Relaxed structures from a DFT study of TaCl5 adsorbed on Al-terminated Al3Ta(110) precovered with 3.6 CH3CH(CH2)CH3 per nm²

They can include metastable forms and reference structures, such as a clean host or a free molecule. Learned potentials proposed many of the starting structures, and made any amorphous part.

A slab (Al66C20H45Ta18), relaxed in rev-vdW-DF2 with the first 48 atoms held:
149
Lattice="10.8783 0 0 -2.7196 12.8247 0 0 0 27.5" pbc="T T F"
Al 1.36 2.138 6
Al 4.079 2.138 6
Al 6.799 2.138 6
Al 9.518 2.138 6
Al -1.36 6.412 6
Al 1.36 6.412 6
Al 4.079 6.412 6
Al 6.799 6.412 6
Al -1.36 10.687 6
Al 1.36 10.687 6
Al 4.079 10.687 6
Al 6.799 10.687 6
Al 0 0 7.36
Ta 2.72 0 7.36
Al 5.439 0 7.36
Ta 8.159 0 7.36
Ta 0 4.275 7.36
Al 2.72 4.275 7.36
Ta 5.439 4.275 7.36
Al 8.159 4.275 7.36
Al 0 8.55 7.36
Ta 2.72 8.55 7.36
Al 5.439 8.55 7.36
Ta 8.159 8.55 7.36
Al 1.36 2.138 8.72
Al 4.079 2.138 8.72
Al 6.799 2.138 8.72
Al 9.518 2.138 8.72
Al -1.36 6.412 8.72
Al 1.36 6.412 8.72
Al 4.079 6.412 8.72
Al 6.799 6.412 8.72
Al -1.36 10.687 8.72
Al 1.36 10.687 8.72
Al 4.079 10.687 8.72
Al 6.799 10.687 8.72
Ta 0 0 10.079
Al 2.72 0 10.079
Ta 5.439 0 10.079
Al 8.159 0 10.079
Al 0 4.275 10.079
Ta 2.72 4.275 10.079
Al 5.439 4.275 10.079
Ta 8.159 4.275 10.079
Ta 0 8.55 10.079
Al 2.72 8.55 10.079
Ta 5.439 8.55 10.079
Al 8.159 8.55 10.079
Al 9.516 2.137 11.342
Al 1.356 6.41 11.403
Al 4.075 6.398 11.391
Al 9.507 6.424 11.392
Al 1.362 10.696 11.38
Al 4.082 10.692 11.398
Al 6.807 10.678 11.389
Al 1.343 2.115 11.474
Al 4.078 2.132 11.485
Al 6.812 2.159 11.481
Al 6.789 6.412 11.503
Al -1.351 10.684 11.487
Ta -0.038 4.283 12.744
Ta 0.023 12.806 12.719
Ta 5.473 12.82 12.739
Ta 5.405 4.274 12.767
Ta 2.719 8.557 12.789
Ta 8.16 8.556 12.753
Al 5.46 0.129 13.002
Al 8.103 4.318 13.036
Al 5.451 8.486 12.99
Al -0.012 8.625 12.997
Al -2.673 12.778 12.978
Al 2.686 4.139 13.078
Al 9.521 2.136 13.925
Al 4.041 6.346 13.999
Al 1.335 6.409 14.019
Al 9.507 6.459 14.006
Al 4.11 10.702 14.017
Al 6.804 10.656 14.006
Al 1.395 10.765 13.986
Al 1.304 2.079 14.307
Al 6.851 2.146 14.345
Al -1.349 10.712 14.35
Al 4.063 2.13 14.369
Al 6.778 6.434 14.376
H 0.599 4.575 15.989
H -0.123 0.905 16.122
H 4.311 12.326 16.107
H 3.446 0.542 16.184
C 0.653 1.692 16.207
C 4.095 1.432 16.297
C 7.268 2.31 16.323
C 6.451 6.842 16.338
C -0.976 10.633 16.339
H 5.106 1.018 16.404
H 7.956 3.177 16.378
H 8.9 5.403 16.445
H 0.029 10.167 16.42
H 5.353 6.92 16.475
H 6.838 7.868 16.489
H 7.161 10.957 16.537
H 1.501 1.152 16.659
H 6.329 2.685 16.747
H -0.843 11.673 16.698
H 8.652 8.93 16.751
H 8.889 1.022 16.908
H 9.946 2.96 16.909
H 4.405 4.146 16.969
C 0.802 4.171 16.993
H 1.892 4.136 17.122
C 7.844 1.196 17.223
C 0.134 2.801 17.155
H 6.618 4.894 17.228
C 4.429 12.656 17.152
C -1.947 9.877 17.254
H 2.611 2.407 17.448
C 8.53 5.82 17.4
C 7.005 5.907 17.422
H 8.994 6.811 17.539
C 7.654 10.679 17.49
C 3.67 2.171 17.576
H 3.434 12.67 17.618
H 0.404 4.888 17.729
H 5.027 11.896 17.679
C 4.345 3.513 17.871
H 7.878 11.623 18.016
H 6.918 10.114 18.085
H 8.902 5.161 18.201
H 5.361 3.395 18.272
H -0.399 8.894 18.444
H 3.168 0.326 18.646
C 0.207 2.341 18.619
H 3.768 4.064 18.632
C -1.294 9.518 18.595
C 7.854 1.668 18.685
C 3.761 1.243 18.797
H -0.253 1.351 18.753
H 8.35 2.643 18.795
C 6.519 6.329 18.814
H 5.419 6.356 18.857
H 4.801 0.939 18.99
H 1.251 2.27 18.955
H 6.822 1.777 19.051
H 6.89 7.337 19.065
H -0.979 10.433 19.125
H 8.364 0.946 19.343
H -0.307 3.05 19.288
H 8.891 8.968 19.251
H 6.874 5.633 19.593
H 3.389 1.742 19.708
